First-principles data

HSE06 predicts that dangling bond on a Ge atom bonded to three Ge, with added SH, near the interface of Al2O3 on Ge(001) (0.5 Å into the Ge from interface 2, the lower (001) face of Ge against Al2O3) (remark: one site in one model; the site was built around H, so may be tight; a lower structure may be missing; not checked against measurements) has a passivation reaction energy (negative if exothermic) exchanging atoms with orthorhombic S8 and H2 molecules (Fermi level at mid-gap of Ge) of -0.19 eV and a ΔE_pass (from H2S, 1/2 H2 released, E_F at Ge midgap, negative if exothermic) of 0.24 eV.